Simulation summary

According to r2SCAN+U+rVV10, Mn4F11 (space group P1) (remark: the magnetic order is undecided) has a largest atomic magnetic moment of 4.10 Bohr magnetons, a saturation magnetization of 0.00 T and an energy of the lowest non-ferromagnetic order relative to the ferromagnetic state of -2 meV per magnetic atom.
At the r²SCAN level, tetragonal FeCsOSe (space group P41, No. 76) shows a largest atomic magnetic moment of 3.28 Bohr magnetons, a saturation magnetization of 0.00 T and an energy of the lowest non-ferromagnetic order relative to the ferromagnetic state of -516 meV per magnetic atom.
According to r2SCAN+U, tetragonal VCr2O6 (space group P42/mnm, No. 136) has a largest atomic magnetic moment of 2.09 Bohr magnetons, a saturation magnetization of 0.67 T, an abs(P(EF)) of 100 % and an energy of the lowest non-ferromagnetic order relative to the ferromagnetic state of 41 meV per magnetic atom.
At the r²SCAN level, SrReOF4 (space group C2/c) shows a largest atomic magnetic moment of 1.26 Bohr magnetons, a saturation magnetization of 0.00 T and an energy of the lowest non-ferromagnetic order relative to the ferromagnetic state of -263 meV per magnetic atom.
At the r²SCAN level, Co4Fe5Ge3O16 (space group C2) shows a largest atomic magnetic moment of 3.55 Bohr magnetons and an energy of the lowest non-ferromagnetic order relative to the ferromagnetic state of -92 meV per magnetic atom.
According to r²SCAN, CuInF6 (space group Pnn2) has a largest atomic magnetic moment of 1.23 Bohr magnetons, a saturation magnetization of 0.00 T and an energy of the lowest non-ferromagnetic order relative to the ferromagnetic state of -1 meV per magnetic atom.
At the GGA-PBE level, tetragonal Zn2Pt3Cr (space group P4/mmm, No. 123) shows a largest atomic magnetic moment of 2.53 Bohr magnetons, a saturation magnetization of 0.00 T, an abs(P(EF)) of 0.0 % and an energy of the lowest non-ferromagnetic order relative to the ferromagnetic state of -373 meV per magnetic atom.
According to r2SCAN+rVV10, monoclinic Ni3Te2 (space group P21/m, No. 11) (remark: the magnetic order is undecided) has a largest atomic magnetic moment of 0.16 Bohr magnetons, a saturation magnetization of 0.04 T and an abs(P(EF)) of 23 %.
According to r²SCAN, BaReF6 (space group R-3) (remark: the magnetic order is undecided) has a largest atomic magnetic moment of 1.48 Bohr magnetons, a saturation magnetization of 0.00 T and an energy of the lowest non-ferromagnetic order relative to the ferromagnetic state of 0.0 meV per magnetic atom.
According to GGA-PBE, cubic Sc3Sb (space group Pm-3m, No. 221) has a largest atomic magnetic moment of 0.47 Bohr magnetons, a saturation magnetization of 0.25 T, an abs(P(EF)) of 1 % and an energy of the lowest non-ferromagnetic order relative to the ferromagnetic state of 15 meV per magnetic atom.
According to r2SCAN+rVV10, monoclinic GdBi2O7I (space group Cm, No. 8) has a largest atomic magnetic moment of 6.88 Bohr magnetons, a saturation magnetization of 0.00 T and an energy of the lowest non-ferromagnetic order relative to the ferromagnetic state of -1 meV per magnetic atom.
At the r2SCAN+rVV10 level, monoclinic ordered Zr0.5Ti0.5Cl3 (space group C2, No. 5) shows a largest atomic magnetic moment of 1.22 Bohr magnetons, a saturation magnetization of 0.00 T and an energy of the lowest non-ferromagnetic order relative to the ferromagnetic state of -7 meV per magnetic atom.
According to r²SCAN, rhombohedral MnCsCl3 (space group R-3m, No. 166) has a largest atomic magnetic moment of 4.42 Bohr magnetons, a saturation magnetization of 0.00 T and an energy of the lowest non-ferromagnetic order relative to the ferromagnetic state of -40 meV per magnetic atom.
At the r²SCAN level, tetragonal PdMn2Sr2Sb4 (space group P4mm, No. 99) shows a largest atomic magnetic moment of 4.14 Bohr magnetons, a saturation magnetization of 0.00 T, an abs(P(EF)) of 0.0 % and an energy of the lowest non-ferromagnetic order relative to the ferromagnetic state of -236 meV per magnetic atom.
According to r²SCAN, triclinic Sn4CoLa2 (space group P-1, No. 2) has a largest atomic magnetic moment of 1.46 Bohr magnetons, a saturation magnetization of 0.00 T, an abs(P(EF)) of 0.0 % and an energy of the lowest non-ferromagnetic order relative to the ferromagnetic state of -49 meV per magnetic atom.
According to GGA-PBE, monoclinic ordered K0.5Na0.5FeO2 (space group Pc, No. 7) has a largest atomic magnetic moment of 3.19 Bohr magnetons, a saturation magnetization of 0.00 T and an energy of the lowest non-ferromagnetic order relative to the ferromagnetic state of -634 meV per magnetic atom.